Simulation summary

r2SCAN+rVV10 shifted to the HSE06 gap gives MgCdSe₂ (Cm, monoclinic) a calculated absorption onset relative to the band gap of 0.04 eV, a direct absorption onset at α = 10 μm⁻¹ of 3.70 eV, an absorption coefficient at 589 nm from direct transitions of 0.00 per μm and an ideal solar conversion efficiency of a 0.5 micron thick PV cell without phonon-assisted absorption of 11.2 %. r2SCAN gives BiScO₄ (P2/c, monoclinic) a C11 of 224 GPa, a C12 of 131 GPa, a C13 of 128 GPa, a C22 of 219 GPa, a C23 of 76.2 GPa and a C33 of 257 GPa. r2SCAN+rVV10 predicts that ScPaS4 (C2/m) has an effective mass of electrons of 3.80 m_0. HSE06 gives K₈Sb₂Se (Immm, orthorhombic) a calculated band gap of 1.13 eV. r2SCAN gives Sr₂CuAu₃Zn₄ (P-4m2, tetragonal) an ε″ (interband, 3 eV) of 4.6 and an ε″ (interband, 5 eV) of 4.7. r2SCAN gives Li₂TiS₃ (C2/m, monoclinic) a closest Ti–S contact distance of 2.43 Å and a closest Li–S contact distance of 2.51 Å. r2SCAN predicts that Hf2NbSi2 (P4/mbm) has a hafnium electric field gradient (V_zz) of -8.95 ×10²¹ V/m², a η of the EFG at Hf of 0.40, a magnitude of the Hf quadrupole coupling constant of 729 MHz, a highest nuclear quadrupole resonance frequency of hafnium of 154 MHz, a niobium electric field gradient (V_zz) of 1.36 ×10²¹ V/m² and a η of the EFG at Nb of 0.00. r2SCAN predicts that MnFe2ZnC (P4/mmm) has a plasma energy of 2.04 eV, a v_F,rms of 1.94 ×10⁵ m/s, a resistivity–mean free path product (ρλ) of 25.3 ×10⁻¹⁶ Ω m², a ħω_p,min of 1.84 eV, a Drude plasma energy (maximum over directions) of 2.39 eV and an electrical resistivity times electron mean free path (ρ·λ) for transport along the best axis of 19.9 ×10⁻¹⁶ Ω m². r2SCAN gives Ce₂Ni₃BeSi₄ (P-4m2, tetragonal) an E_f of -0.76 eV/atom. r2SCAN gives LaAu8Zn4 (I4/mmm) a plasma energy of 5.49 eV, a v_F,rms of 7.96 ×10⁵ m/s, a resistivity–mean free path product (ρλ) of 13.5 ×10⁻¹⁶ Ω m², a ħω_p,min of 5.39 eV, a Drude plasma energy (maximum over directions) of 5.54 eV and an electrical resistivity times electron mean free path (ρ·λ) for transport along the best axis of 13.5 ×10⁻¹⁶ Ω m². r2SCAN gives SrYAgS3 (C2/m) a number of 4d electrons per silver atom in filled states of 9.8, an Ag 4d-band center vs. VBM (occupied states) of -3.52 eV, a number of 4d electrons per yttrium atom in filled states of 1.8, a number of 3p electrons per sulfur atom in filled states of 5.0 and a S 3p-band center vs. VBM (occupied states) of -2.72 eV. r2SCAN predicts that CeFe₄Al₈ (I4/mmm, tetragonal) has a volume per atom of 14.8 Å3/atom. r2SCAN predicts that Y₂PtCu₃Al₄ (P-4m2, tetragonal) has an Y 4d partial density of states at the Fermi level per eV per Y atom of 0.83, a Pt 5d partial density of states at the Fermi level per eV per Pt atom of 0.32, a Cu 3d partial density of states at the Fermi level per eV per Cu atom of 0.10 and an Al 3p partial density of states at the Fermi level per eV per Al atom of 0.39. r2SCAN predicts that Hf6MoAl (I4/mmm) has a σ_abs/V for a small spherical nanoparticle in water at λ = 400–700 nm of 14 μm²/μm³ and a σ_abs/V for a small spherical nanoparticle in water at λ = 700–1350 nm of 4.4 μm²/μm³. r2SCAN predicts that La₁₂Si₆Bi (Im-3, cubic) has a lanthanum electric field gradient (V_zz) of 9.14 ×10²¹ V/m², a η of the EFG at La of 0.19, a magnitude of the La quadrupole coupling constant of 45.5 MHz, a highest nuclear quadrupole resonance frequency of lanthanum of 9.72 MHz, a silicon electric field gradient (V_zz) of -1.89 ×10²¹ V/m² and a η of the EFG at Si of 0.18. r2SCAN+rVV10 predicts that C₁₂H₁₆Cs₂N₁₂O₁₆Zn (C2/m, monoclinic) has a valence-band hole effective mass at an angle of 9° to the reciprocal axis a* of 9.9 m_0, a hole effective mass along b of 12 m_0 and a hole effective mass m_h* at 9° from [001] of 26 m_0. r2SCAN+rVV10 gives K3Np2ZrS6 (C2/m) an absolute local spin moment on Np including SOC of 3.50 Bohr magnetons and an absolute local spin moment on Zr including SOC of 0.39 Bohr magnetons. r2SCAN predicts that Sr₂(HF₂)(PF₆)F₂ (P-1, triclinic) has an electron effective mass m_n* (density of states) of 0.62 m_0, a conduction band effective density of states N_c at 300 K of 1.2e+19 cm⁻³, an energy separation to the next conduction band of 1.77 eV, a hole effective mass of 11 m_0, a m_h* (DOS) of 14 m_0 and a N_V (300 K) of 1.3e+21 cm⁻³. r2SCAN+rVV10 gives MgInSb (Pnma, orthorhombic) a Sb 5p-band center vs. VBM (occupied states) of -2.63 eV. r2SCAN gives LiCuZrSeS2 (Cmcm) a closest Cu–S contact distance of 2.25 Å, a closest Cu–Se contact distance of 2.42 Å, a closest Zr–S contact distance of 2.57 Å and a closest Li–S contact distance of 2.82 Å. r2SCAN+rVV10 predicts that Bi4GeS7 (Cm) has an average Bader volume of Bi of 22.3 Å³, an average Bader volume of Ge of 16.8 Å³ and an average Bader volume of S of 27.1 Å³. r2SCAN predicts that Ca2Sn (P63/mmc) has a tin electric field gradient (V_zz) of 3.79 ×10²¹ V/m² and a η of the EFG at Sn of 0.00. r2SCAN gives MgCu₄Si₂ (R-3m, rhombohedral) an ε″ (interband, 3 eV) of 15 and an ε″ (interband, 5 eV) of 5.9. HSE06 predicts that Cs₃(NH₃)₄F₃ (I-43d, cubic) has a calculated band gap of 6.68 eV.